First-principles data

r2SCAN meta-GGA run on Ca₂IrB in R3m, Ga_B, 1 in 13 finished: electronic density of states near the Fermi level (within about 0.4 eV) = 0.534 states/eV per atom
r2SCAN meta-GGA run on ZrMn₂Pd₉ in P4/mmm, neutral Va_Pd (site 3 of 4), 24-atom cell finished: electronic density of states near the Fermi level (within about 0.4 eV) = 0.617 states/eV per atom, spin polarization near the Fermi level = -3.71 %, total spin moment per cell = 17.73 μB, largest atomic spin magnetic moment = 4.141 μB
DFT-LDA run on Ta2W2S5Se3 in P3m1, neutral Se vacancy (site 3 of 3), 36-atom cell finished: electronic density of states near the Fermi level (within about 0.4 eV) = 0.290 states/eV per atom
r2SCAN meta-GGA run on La₂YSc in Cm finished: electronic density of states near the Fermi level (within about 0.4 eV) = 1.345 states/eV per atom
r2SCAN meta-GGA run on W3VS7Se in Pm finished: electronic density of states near the Fermi level (within about 0.4 eV) = 0.272 states/eV per atom
r2SCAN+rVV10 run on MnFe₂Pt₂Ni₅ in C2/m, neutral Va_Pt, 30-atom cell finished: electronic density of states near the Fermi level (within about 0.4 eV) = 0.570 states/eV per atom, spin polarization near the Fermi level = -46.65 %, total spin moment per cell = 43.3 μB, largest atomic spin magnetic moment = 3.744 μB
AM05 run on TaV₂Fe₃ in P4/mmm, neutral Va_Ta, 24-atom cell (remark: doubtful) finished: electronic density of states near the Fermi level (within about 0.4 eV) = 1.291 states/eV per atom
SOGGA11 run on Ca2Pd4ZnGe3 in P-4m2, Ag substituting for Pd (site 1 of 3), 1 in 16 finished: electronic density of states near the Fermi level (within about 0.4 eV) = 0.496 states/eV per atom